DFT results

1. AgCNSe (Pnnm), on the lattice of AgCNS: DD-r2SCANH calculated direct band gap 3.912 eV, median ħω of optical transitions 8.020 eV
2. AlSbO<sub>4</sub> (Cmcm): sX-LDA calculated direct band gap 3.086 eV